With DFT-r2SCAN, we obtain for MoPt₄ (110) (space group I4/mmm, No. 139) (t_film = 3.9 Å) a density of states within about 0.2 eV of the Fermi level of 1.337 states/eV per atom.
Calculations on Hf₂Zr₄CoIn₂ (space group Amm2, No. 38) with DFT-r2SCAN yield a volume of 21.2 Å³ per atom.
Calculations on Ti₂Ir₃Sn₂ (space group R3m, No. 160) with r2SCAN+SOC yield a density of states within about 0.2 eV of the Fermi level of 0.999 states/eV per atom.
With DFT-HSE06, we obtain for Co₃Al (space group Fm3̄m, No. 225) a calculated band gap of 0.00 eV.
With r2SCAN+D3(BJ), we obtain for a sheet of InAlS2Se (space group Cmc21) (2 layers) a cleavage energy of 0.28 J/m².
With DFT-PBEsol, we obtain for BaMgAg (space group I4/mmm, No. 139) a density of states within about 0.2 eV of the Fermi level of 0.755 states/eV per atom.
Calculations on the neutral V_Ta defect in HfTaFe₄ (space group F4̄3m, No. 216) (24-atom supercell) with mBEEF (remark: doubtful) yield a net spin moment of the cell of 28.96 μB.
With r2SCAN+D3(BJ), we obtain for the neutral Bᵢ defect in YPd₆Cu₆ (space group C2/m, No. 12) (relative to the pure elements, supercell of 26 atoms) a defect formation energy of 0.59 eV.
With r2SCAN+rVV10, we obtain for a sheet of CoSeBr (space group C2/m) (3 layers) a calculated band gap of 1.03 eV.
With DFT-PBEsol, we obtain for the neutral Ir_Rh defect in Ir₃Rh (space group P4/mmm, No. 123) (32-atom supercell) a density of states within about 0.4 eV of the Fermi level of 0.997 states/eV per atom.
With r2SCAN+rVV10, we obtain for In₂GaPSb₂ (112̄0) (space group P3m1, No. 156) (t_film = 8.7 Å) an electron affinity of 3.91 eV.
With DFT-PBEsol, we obtain for Fe₂IrAl₃ (110) (space group P4/mmm, No. 123) (t_film = 6.2 Å) a surface energy of 2.37 J/m².
Calculations on Pb5SnSe4S2 (space group P2/m) with DFT-HSE06 yield an energy of formation of -0.55 eV per atom.
With PET-OMat-S (machine-learned potential), we obtain for ordered Zr₂.₅Ti₀.₅Pd₅ (space group I4mm, No. 107) a volume of 17.5 Å³ per atom.
Calculations on a neutral Pd vacancy in ScHfPtPd (space group F-43m) (32-atom cell, from the pure elements) with optB86b-vdW (remark: doubtful: it includes the strain energy of another functional's geometry) yield a defect formation energy of 2.02 eV.
Calculations on K2NaLiTe2 (space group P-4m2) with GW (G0W0@PBE) yield a calculated widest gap near the Fermi level of 3.545 eV and a calculated gap between filled and empty levels of 3.545 eV.
With DFT-PBEsol, we obtain for barium aluminate (space group P2₁/m, No. 11) a median energy of the optical transitions of 10.80 eV.
Calculations on the Sr_Ca defect in CaCu₄In (space group F4̄3m, No. 216) (1 of 4 replaced) with DFT-PBEsol yield a substitution energy of 0.62 eV.
Calculations on BiSbSe₃ (space group Pmn2₁, No. 31) with r2SCAN+D3(BJ) yield a hole mass (harmonic mean over directions) of 0.809 m_e.
With TPSS, we obtain for In₂GaTeSe₂ (space group P3m1, No. 156) (remark: doubtful: it includes the strain energy of another functional's geometry) an energy of formation of -0.43 eV per atom.
Calculations on MgSc₃Pt₂ (space group Pmc2₁, No. 26) with HSE03 yield a density of states within about 0.4 eV of the Fermi level of 0.703 states/eV per atom.
Calculations on an ultrathin sheet of TiS₂I₂ with DFT-HSE06 yield an ionization potential of 6.44 eV.
With DFT-r2SCAN, we obtain for MnZn₂N₃ (110) (space group Cmc2₁, No. 36) (t_film = 9.4 Å) (remark: not the ground state; doubtful: the result may have an error that comes from the set-up or the analysis) a largest spin moment on one atom of 1.813 μB.
With optB88-vdW, we obtain for In₄PAsSb₂ (112̄0) (space group P3m1, No. 156) (t_film = 11.0 Å) an electron affinity of 4.34 eV.